{"formula": "MoCl₄ on Cl/Mo(110) at an Cl precoverage of 8.0 atoms/nm²", "case": "in-plane cell area 1.12 nm²", "xc": "rev-vdW-DF2", "remark": "this method missed its lab check on clean surfaces; the layer rearranges into a higher form than its reference, and a lower one may exist; an adsorbed state may be short-lived; it may split as it lands", "change in E_ads with respect to the pristine surface (positive = less strongly bound) [eV]": 4.96}
{"formula": "O(ads) on Ru(0001) precovered with C5H5 at 1.3 groups/nm²", "case": "in-plane cell area 1.59 nm²", "xc": "r2SCAN+rVV10//rev-vdW-DF2", "remark": "the same calculation in rev-vdW-DF2 missed its lab check on clean surfaces; the clean surface's cell may differ in width", "change in E_ads with respect to the pristine surface (positive = less strongly bound) [eV]": 0.05}
{"formula": "atomic O adsorbed on Rh(111) precovered with 1.9 acac per nm²", "case": "1.57 nm² cell, acac: acetylacetonate", "xc": "rev-vdW-DF2", "remark": "this method missed its lab check on clean surfaces; the clean surface's cell may differ in width", "change in E_ads with respect to the pristine surface (positive = less strongly bound) [eV]": 0.04}